SrSnSe2 (space group R-3m) / DFT-PBEsol / mean electron effective mass: 0.20 electron masses
LaRb2CsI6 (space group R3, rhombohedral) / rev-vdW-DF2 (remark: doubtful) / mean electron effective mass: 3.28 electron masses
ZrSiC2 (space group P3m1, trigonal) / WC (remark: doubtful) / mean electron effective mass: 0.23 electron masses
PbCdLi2O4 (space group I-42m, tetragonal) / TASK / mean electron effective mass: 0.31 electron masses
TlPN2 (space group Fd-3m, cubic) / DFT-PBEsol / mean electron effective mass: 0.23 electron masses
ZrInNaF6 (space group P312, trigonal) / HISS (remark: doubtful) / mean electron effective mass: 0.99 electron masses
strontium orthosilicate (Sr2SiO4) (space group P2_1/m, monoclinic) / r²SCAN+rVV10 / mean electron effective mass: 0.46 electron masses
AgLaCs2I6 (space group P-3m1, trigonal) / DFT (r2SCAN) / mean electron effective mass: 1.16 electron masses
AlCs2H5 (space group P4/mmm, tetragonal) / PBEsol+D3(BJ) / mean electron effective mass: 0.46 electron masses
SnZnS3 (space group R-3, rhombohedral) / DFT (LDA) / mean electron effective mass: 0.13 electron masses
Cs2Te5 (space group C2/m, monoclinic) / vdW-DF3-opt1 / mean electron effective mass: 0.28 electron masses
BiCd2Mg2Li4Sb3 (space group Fmm2, orthorhombic) / DFT (r2SCAN) / mean electron effective mass: 0.11 electron masses
SnCaAgNaS4 (space group I-4, tetragonal) / DFT (r2SCAN) / mean electron effective mass: 0.39 electron masses
rubidium tetrachlorozincate (Rb2ZnCl4) (space group I4/mmm, tetragonal) / AM05 / mean electron effective mass: 0.52 electron masses
ordered NaCl0.5I0.5 (space group I-42d, tetragonal) / mTASK / mean electron effective mass: 0.46 electron masses
ordered Cd0.8Mg0.2S (space group R3m, rhombohedral) / TASK / mean electron effective mass: 0.24 electron masses
PbCdSTe (space group P3m1) / vdW-DF3-opt2 / mean electron effective mass: 0.37 electron masses
GaBP2 (space group R3m, rhombohedral) / DFT (r2SCAN) / mean electron effective mass: 0.31 electron masses
BiAl2LiO6 (space group R3, rhombohedral) / WC / mean electron effective mass: 0.31 electron masses
ZnAlSbTe (space group R3m) / DFT (r2SCAN) / mean electron effective mass: 0.14 electron masses
potassium tellurate (K2TeO4) (space group I4/mmm, tetragonal) / DFT (r2SCAN) / mean electron effective mass: 0.65 electron masses
InNaS2 (space group I-42d, tetragonal) / DFT (r2SCAN) / mean electron effective mass: 0.30 electron masses
ordered Mg0.8Zn0.2S0.6Se0.4 (space group R3m, rhombohedral) / DFT-PBEsol / mean electron effective mass: 0.19 electron masses
ordered Ga0.4Sc0.4Al0.2N (space group R3m, rhombohedral) / hybrid DFT (HSE06) / mean electron effective mass: 0.40 electron masses